Calculated properties

When an intermediate of the gas-phase ligand exchange Zr(N(CH3)2)4 + BH3 → ZrH(N(CH3)2)3 + BH2N(CH3)2 (singlet, with both the old and the new bonds) is calculated with ωB97X-D3(BJ), the B-N distance (bond that the reaction forms) is 1.56 Å and the B-N Mayer bond order (bond that the reaction forms) is 0.85.
When the third transition state in the aqueous cleavage of the B-N bond of B(NH2)2-NHB(NH2)2 (a cluster model of boron nitride) by OH⁻ (3 further explicit waters, etchant at 1 mol/L, associative path; at this point: B-N breaks) is calculated with B3LYP-D4/C-PCM, the B-N distance (bond to the leaving group) is 2.060 Å and the magnitude of the imaginary frequency is 271 cm-1.
We ran B3LYP-D4/C-PCM on the third transition state in the aqueous cleavage of the B-N bond of B(NH2)(OH)-NHB(NH2)2 (a cluster model of boron nitride) by water (3 further explicit waters, in pure water, associative path; at this point: H transfer) and found that its B-N distance (bond to the leaving group) is 1.568 Å and its magnitude of the imaginary frequency is 979 cm-1.